Calculated properties

## non-crystalline In–Ga–Zn oxide with [In]:[Ga]:[Zn] = 4:1:1, O vacancy (charge +1; the missing O was bonded to 3 In and 1 Zn; nearest metals In at 2.2 Å, In at 2.3 Å, Zn at 2.6 Å, In at 2.6 Å and Ga at 3.3 Å)
HSE06 on r²SCAN geometries results
remark: not checked against measurements; a learned potential made the glass; it may ionize in a larger cell; this form is never the stable one in HSE06
second-moment width √M_2 of the full In, Ga and H ESR hyperfine envelope: 258.1 mT
residual In, Ga and H hyperfine-induced ESR width without the dominant nucleus (SD of the full spectrum about its centre): 88.2 mT
spin PR (fraction of the ~170-atom supercell): 0.073

## low-density a-InGaZnO4 (ρ = 4.75 g/cm³), O vacancy (charge +1; the missing O was bonded to 3 In; nearest metals In at 2.0 Å, In at 2.2 Å, In at 2.3 Å, Ga at 3.3 Å and Ga at 3.7 Å)
LAK on r²SCAN geometries results
remark: not checked against measurements; a learned potential made the glass; this form is never the stable one in HSE06
second-moment width √M_2 of the full In, Ga and H ESR hyperfine envelope: 270.7 mT
residual In, Ga and H hyperfine-induced ESR width without the dominant nucleus (SD of the full spectrum about its centre): 46.0 mT
spin PR (fraction of the ~170-atom supercell): 0.052

## non-crystalline In–Ga–Zn oxide with [In]:[Ga]:[Zn] = 3:1:2, interstitial H (charge 0; as H on metal; nearest metals Zn at 1.7 Å, Zn at 1.8 Å, Zn at 3.0 Å, In at 3.6 Å and In at 3.7 Å)
LAK on r²SCAN geometries results
remark: not checked against measurements; a learned potential made the glass; the structure isn't a minimum in HSE06; this form is never the stable one in HSE06
second-moment width √M_2 of the full In, Ga and H ESR hyperfine envelope: 13.6 mT
residual In, Ga and H hyperfine-induced ESR width without the dominant nucleus (SD of the full spectrum about its centre): 11.8 mT
spin PR (fraction of the ~170-atom supercell): 0.065

## non-crystalline In–Ga–Zn oxide with [In]:[Ga]:[Zn] = 1:3:6, interstitial H (charge 0; with a neutral H atom or a hole on O)
HSE06 on r²SCAN geometries results
remark: not checked against measurements; a learned potential made the glass; such forms are almost never the stable ones; some sites aren't minima in HSE06; most sites ionize in HSE06
square root of the second central moment of the full In, Ga and H EPR hyperfine pattern (mean over 11 sites): 16.7 mT
smallest overall electron spin resonance rms line width due to In, Ga and H hyperfine structure among 11 sites: 7.3 mT
largest overall EPR linewidth (standard deviation) from In, Ga and H hyperfine interactions across 11 sites: 26.4 mT
standard deviation (1σ) across 11 sites of the overall rms ESR linewidth from In, Ga and H hyperfine coupling: 5.6 mT

## amorphous In-Ga-Zn oxide (In:Ga:Zn = 5:1:6), O vacancy holding two H (charge +1; as two H on metals; the missing O was bonded to 4 Zn; nearest metals Zn at 1.8 Å, Zn at 1.9 Å, Zn at 1.9 Å, Zn at 2.1 Å and Ga at 3.5 Å)
HSE06 on r²SCAN geometries results
remark: not checked against measurements; a learned potential made the glass; the structure isn't a minimum in HSE06; this form is never the stable one in HSE06
second-moment width √M_2 of the full In, Ga and H ESR hyperfine envelope: 15.9 mT
residual In, Ga and H hyperfine-induced ESR width without the dominant nucleus (SD of the full spectrum about its centre): 8.1 mT
spin PR (fraction of the ~160-atom supercell): 0.049

## a-InGaO (In:Ga = 1:2), O vacancy holding one H (charge 0; as H on metal; the missing O was bonded to 2 In and 1 Ga; nearest metals Ga at 1.8 Å, In at 2.2 Å, In at 2.3 Å, Ga at 3.0 Å and Ga at 3.4 Å)
DFT-r2SCAN results
remark: not checked against measurements; a learned potential made the glass; this form is never the stable one in HSE06
second-moment width √M_2 of the full In, Ga and H ESR hyperfine envelope: 779.9 mT
residual In, Ga and H hyperfine-induced ESR width without the dominant nucleus (SD of the full spectrum about its centre): 15.4 mT
spin PR (fraction of the ~180-atom supercell): 0.020

## amorphous In-Ga-Zn oxide (In:Ga:Zn = 1:2:1), O vacancy holding one H (charge 0; as H on metal; the missing O was bonded to 1 In and 2 Ga; nearest metals In at 1.7 Å, Ga at 1.8 Å, In at 2.7 Å, Ga at 2.8 Å and Ga at 3.3 Å)
HSE06 on r²SCAN geometries results
remark: not checked against measurements; a learned potential made the glass; it may ionize in a larger cell; this form is never the stable one in HSE06
second-moment width √M_2 of the full In, Ga and H ESR hyperfine envelope: 249.4 mT
residual In, Ga and H hyperfine-induced ESR width without the dominant nucleus (SD of the full spectrum about its centre): 42.2 mT
spin PR (fraction of the ~170-atom supercell): 0.050

## a-InGaO (In:Ga = 1:1), O vacancy holding one H (charge 0; as H on metal; the missing O was bonded to 2 In and 1 Ga; nearest metals Ga at 1.8 Å, In at 2.3 Å, In at 2.6 Å, In at 3.7 Å and In at 3.7 Å)
LAK on r²SCAN geometries results
remark: not checked against measurements; a learned potential made the glass; it may ionize in a larger cell; this form is never the stable one in HSE06
second-moment width √M_2 of the full In, Ga and H ESR hyperfine envelope: 794.4 mT
residual In, Ga and H hyperfine-induced ESR width without the dominant nucleus (SD of the full spectrum about its centre): 20.3 mT
spin PR (fraction of the ~180-atom supercell): 0.026

## non-crystalline In–Ga–Zn oxide with [In]:[Ga]:[Zn] = 3:2:1, O vacancy holding one H (charge 0; as H on metal; the missing O was bonded to 2 In and 1 Ga; nearest metals Ga at 1.9 Å, In at 2.0 Å, In at 2.3 Å, Ga at 3.3 Å and Zn at 3.4 Å)
DFT-r2SCAN results
remark: not checked against measurements; a learned potential made the glass; it may ionize in a larger cell; this form is never the stable one in HSE06
second-moment width √M_2 of the full In, Ga and H ESR hyperfine envelope: 123.1 mT
residual In, Ga and H hyperfine-induced ESR width without the dominant nucleus (SD of the full spectrum about its centre): 26.5 mT
spin PR (fraction of the ~170-atom supercell): 0.031

## Ga2O3 in the amorphous state, O vacancy holding one H (charge 0; as H on metal; the missing O was bonded to 3 Ga; nearest metals Ga at 1.8 Å, Ga at 1.8 Å, Ga at 2.5 Å, Ga at 3.1 Å and Ga at 3.4 Å)
DFT-r2SCAN results
remark: not checked against measurements; a learned potential made the glass; this form is never the stable one in HSE06
second-moment width √M_2 of the full In, Ga and H ESR hyperfine envelope: 109.0 mT
residual In, Ga and H hyperfine-induced ESR width without the dominant nucleus (SD of the full spectrum about its centre): 16.0 mT
spin PR (fraction of the ~180-atom supercell): 0.032

## non-crystalline In–Ga–Zn oxide with [In]:[Ga]:[Zn] = 1:3:2, O vacancy (charge +1; the missing O was bonded to 1 In, 1 Ga and 1 Zn; nearest metals Ga at 1.7 Å, Zn at 2.0 Å, In at 2.5 Å, Ga at 3.1 Å and In at 3.5 Å)
LAK on r²SCAN geometries results
remark: not checked against measurements; a learned potential made the glass; this form is never the stable one in HSE06
second-moment width √M_2 of the full In, Ga and H ESR hyperfine envelope: 61.6 mT
residual In, Ga and H hyperfine-induced ESR width without the dominant nucleus (SD of the full spectrum about its centre): 5.6 mT
spin PR (fraction of the ~170-atom supercell): 0.044

## a-InZnO (In:Zn = 1:2), interstitial H (charge 0; as H on metal; nearest metals Zn at 1.7 Å, In at 2.0 Å, Zn at 2.3 Å, In at 2.8 Å and In at 2.9 Å)
LAK on r²SCAN geometries results
remark: not checked against measurements; a learned potential made the glass; the structure isn't a minimum in HSE06; this form is never the stable one in HSE06
second-moment width √M_2 of the full In, Ga and H ESR hyperfine envelope: 22.3 mT
residual In, Ga and H hyperfine-induced ESR width without the dominant nucleus (SD of the full spectrum about its centre): 11.9 mT
spin PR (fraction of the ~160-atom supercell): 0.063

## a-GaZnO (Ga:Zn = 1:1), interstitial H (charge 0; as H on metal; nearest metals Zn at 1.8 Å, Ga at 2.6 Å, Ga at 2.7 Å, Ga at 2.8 Å and Ga at 2.9 Å)
HSE06 on r²SCAN geometries results
remark: not checked against measurements; a learned potential made the glass; this form is never the stable one in HSE06
second-moment width √M_2 of the full In, Ga and H ESR hyperfine envelope: 20.4 mT
residual In, Ga and H hyperfine-induced ESR width without the dominant nucleus (SD of the full spectrum about its centre): 1.8 mT
spin PR (fraction of the ~160-atom supercell): 0.027

## non-crystalline In–Ga–Zn oxide with [In]:[Ga]:[Zn] = 2:3:1, O vacancy (charge +1; the missing O was bonded to 1 In and 2 Ga; nearest metals Ga at 1.7 Å, In at 2.1 Å, Ga at 2.6 Å, Ga at 2.6 Å and Ga at 3.4 Å)
LAK on r²SCAN geometries results
remark: not checked against measurements; a learned potential made the glass; this form is never the stable one in HSE06
second-moment width √M_2 of the full In, Ga and H ESR hyperfine envelope: 109.4 mT
residual In, Ga and H hyperfine-induced ESR width without the dominant nucleus (SD of the full spectrum about its centre): 27.4 mT
spin PR (fraction of the ~170-atom supercell): 0.031

## non-crystalline In–Ga–Zn oxide with [In]:[Ga]:[Zn] = 1:4:1, interstitial H (charge 0; as H on metal; nearest metals Zn at 1.7 Å, Ga at 2.1 Å, Ga at 2.6 Å, Ga at 2.7 Å and Ga at 3.1 Å)
LAK on r²SCAN geometries results
remark: not checked against measurements; a learned potential made the glass; this form is never the stable one in HSE06
second-moment width √M_2 of the full In, Ga and H ESR hyperfine envelope: 18.4 mT
residual In, Ga and H hyperfine-induced ESR width without the dominant nucleus (SD of the full spectrum about its centre): 4.3 mT
spin PR (fraction of the ~170-atom supercell): 0.034

## a-InZnO (In:Zn = 1:3), O vacancy (charge +1; the missing O was bonded to 2 In and 2 Zn; nearest metals In at 1.8 Å, In at 2.3 Å, Zn at 2.5 Å, Zn at 2.9 Å and Zn at 2.9 Å)
HSE06 on r²SCAN geometries results
remark: not checked against measurements; a learned potential made the glass; it may ionize in a larger cell; this form is never the stable one in HSE06
second-moment width √M_2 of the full In, Ga and H ESR hyperfine envelope: 287.7 mT
residual In, Ga and H hyperfine-induced ESR width without the dominant nucleus (SD of the full spectrum about its centre): 51.7 mT
spin PR (fraction of the ~150-atom supercell): 0.044

## non-crystalline In–Ga–Zn oxide with [In]:[Ga]:[Zn] = 2:1:3, O vacancy (charge +1; the missing O was bonded to 1 In, 1 Ga and 1 Zn; nearest metals Ga at 2.0 Å, Zn at 2.2 Å, In at 2.3 Å, In at 2.9 Å and Zn at 3.2 Å)
LAK on r²SCAN geometries results
remark: not checked against measurements; a learned potential made the glass; this form is never the stable one in HSE06
second-moment width √M_2 of the full In, Ga and H ESR hyperfine envelope: 68.4 mT
residual In, Ga and H hyperfine-induced ESR width without the dominant nucleus (SD of the full spectrum about its centre): 18.1 mT
spin PR (fraction of the ~160-atom supercell): 0.050

## a-InGaO (In:Ga = 3:1), O vacancy (charge +1; the missing O was bonded to 4 In; nearest metals In at 2.0 Å, In at 2.3 Å, In at 2.6 Å, In at 3.4 Å and In at 3.9 Å)
LAK on r²SCAN geometries results
remark: not checked against measurements; a learned potential made the glass; it may ionize in a larger cell; this form is never the stable one in HSE06
second-moment width √M_2 of the full In, Ga and H ESR hyperfine envelope: 212.9 mT
residual In, Ga and H hyperfine-induced ESR width without the dominant nucleus (SD of the full spectrum about its centre): 56.0 mT
spin PR (fraction of the ~180-atom supercell): 0.056

## amorphous In-Ga-Zn oxide (In:Ga:Zn = 1:1:2), O vacancy (charge +1; the missing O was bonded to 2 In and 2 Zn; nearest metals In at 2.0 Å, Zn at 2.0 Å, In at 2.5 Å, Zn at 2.6 Å and Zn at 3.5 Å)
DFT-r2SCAN results
remark: not checked against measurements; a learned potential made the glass; this form is never the stable one in HSE06
second-moment width √M_2 of the full In, Ga and H ESR hyperfine envelope: 476.6 mT
residual In, Ga and H hyperfine-induced ESR width without the dominant nucleus (SD of the full spectrum about its centre): 6.8 mT
spin PR (fraction of the ~160-atom supercell): 0.035

## non-crystalline In–Ga–Zn oxide with [In]:[Ga]:[Zn] = 4:2:3, O vacancy holding one H (charge 0; as H on metal; the missing O was bonded to 2 In and 1 Zn; nearest metals In at 1.8 Å, Zn at 2.0 Å, In at 2.2 Å, In at 3.5 Å and Ga at 3.5 Å)
HSE06 on r²SCAN geometries results
remark: not checked against measurements; a learned potential made the glass; it may ionize in a larger cell; this form is never the stable one in HSE06
second-moment width √M_2 of the full In, Ga and H ESR hyperfine envelope: 292.5 mT
residual In, Ga and H hyperfine-induced ESR width without the dominant nucleus (SD of the full spectrum about its centre): 138.4 mT
spin PR (fraction of the ~170-atom supercell): 0.048

## non-crystalline In–Ga–Zn oxide with [In]:[Ga]:[Zn] = 3:1:1, O vacancy (charge +1; the missing O was bonded to 4 In; nearest metals In at 2.1 Å, In at 2.2 Å, In at 2.5 Å, In at 2.6 Å and In at 3.6 Å)
DFT-r2SCAN results
remark: not checked against measurements; a learned potential made the glass; the structure isn't a minimum in HSE06; this form is never the stable one in HSE06
second-moment width √M_2 of the full In, Ga and H ESR hyperfine envelope: 260.7 mT
residual In, Ga and H hyperfine-induced ESR width without the dominant nucleus (SD of the full spectrum about its centre): 155.1 mT
spin PR (fraction of the ~170-atom supercell): 0.058

## a-InZnO (In:Zn = 1:1), O vacancy (charge +1; the missing O was bonded to 2 In and 1 Zn; nearest metals In at 2.0 Å, Zn at 2.1 Å, In at 2.3 Å, In at 3.1 Å and Zn at 3.8 Å)
LAK on r²SCAN geometries results
remark: not checked against measurements; a learned potential made the glass; it may ionize in a larger cell; this form is never the stable one in HSE06
second-moment width √M_2 of the full In, Ga and H ESR hyperfine envelope: 528.9 mT
residual In, Ga and H hyperfine-induced ESR width without the dominant nucleus (SD of the full spectrum about its centre): 11.8 mT
spin PR (fraction of the ~160-atom supercell): 0.036

## amorphous In-Ga-Zn oxide (In:Ga:Zn = 1:1:4), O vacancy (charge +1; the missing O was bonded to 4 Zn; nearest metals Zn at 1.8 Å, Zn at 1.9 Å, Zn at 2.0 Å, Zn at 2.3 Å and Ga at 3.5 Å)
DFT-r2SCAN results
remark: not checked against measurements; a learned potential made the glass; this form is never the stable one in HSE06
second-moment width √M_2 of the full In, Ga and H ESR hyperfine envelope: 3.4 mT
residual In, Ga and H hyperfine-induced ESR width without the dominant nucleus (SD of the full spectrum about its centre): 1.5 mT
spin PR (fraction of the ~160-atom supercell): 0.086

## amorphous Ga-Zn oxide (Ga:Zn = 1:5), O vacancy (charge +1; the missing O was bonded to 5 Zn; nearest metals Zn at 2.2 Å, Zn at 2.2 Å, Zn at 2.3 Å, Zn at 2.4 Å and Zn at 2.7 Å)
LAK on r²SCAN geometries results
remark: not checked against measurements; a learned potential made the glass; it may ionize in a larger cell; this form is never the stable one in HSE06
second-moment width √M_2 of the full In, Ga and H ESR hyperfine envelope: 2.2 mT
residual In, Ga and H hyperfine-induced ESR width without the dominant nucleus (SD of the full spectrum about its centre): 1.2 mT
spin PR (fraction of the ~150-atom supercell): 0.083

## amorphous Ga-Zn oxide (Ga:Zn = 5:1), O vacancy holding one H (charge 0; as H on metal; the missing O was bonded to 2 Ga and 1 Zn; nearest metals Ga at 1.8 Å, Ga at 2.0 Å, Zn at 2.4 Å, Ga at 3.1 Å and Ga at 3.1 Å)
HSE06 on r²SCAN geometries results
remark: not checked against measurements; a learned potential made the glass; this form is never the stable one in HSE06
second-moment width √M_2 of the full In, Ga and H ESR hyperfine envelope: 44.5 mT
residual In, Ga and H hyperfine-induced ESR width without the dominant nucleus (SD of the full spectrum about its centre): 21.4 mT
spin PR (fraction of the ~170-atom supercell): 0.042

## a-InZnO (In:Zn = 2:1), interstitial H (charge 0; as H on metal; nearest metals Zn at 1.7 Å, Zn at 2.4 Å, In at 2.8 Å, In at 3.1 Å and Zn at 3.2 Å)
LAK on r²SCAN geometries results
remark: not checked against measurements; a learned potential made the glass; the structure isn't a minimum in HSE06; this form is never the stable one in HSE06
second-moment width √M_2 of the full In, Ga and H ESR hyperfine envelope: 18.8 mT
residual In, Ga and H hyperfine-induced ESR width without the dominant nucleus (SD of the full spectrum about its centre): 7.9 mT
spin PR (fraction of the ~170-atom supercell): 0.033

## a-InZnO (In:Zn = 5:1), O vacancy (charge +1; the missing O was bonded to 3 In; nearest metals In at 1.9 Å, In at 2.0 Å, In at 2.1 Å, In at 3.5 Å and In at 3.8 Å)
HSE06 on r²SCAN geometries results
remark: not checked against measurements; a learned potential made the glass; it may ionize in a larger cell; this form is never the stable one in HSE06
second-moment width √M_2 of the full In, Ga and H ESR hyperfine envelope: 193.1 mT
residual In, Ga and H hyperfine-induced ESR width without the dominant nucleus (SD of the full spectrum about its centre): 125.2 mT
spin PR (fraction of the ~170-atom supercell): 0.095

## amorphous In-Ga-Zn oxide (In:Ga:Zn = 5:1:3), O vacancy (charge +1; the missing O was bonded to 3 In and 1 Zn; nearest metals In at 1.9 Å, In at 2.1 Å, In at 2.7 Å, Zn at 2.7 Å and In at 3.6 Å)
HSE06 on r²SCAN geometries results
remark: not checked against measurements; a learned potential made the glass; it may ionize in a larger cell; this form is never the stable one in HSE06
second-moment width √M_2 of the full In, Ga and H ESR hyperfine envelope: 265.6 mT
residual In, Ga and H hyperfine-induced ESR width without the dominant nucleus (SD of the full spectrum about its centre): 52.9 mT
spin PR (fraction of the ~170-atom supercell): 0.047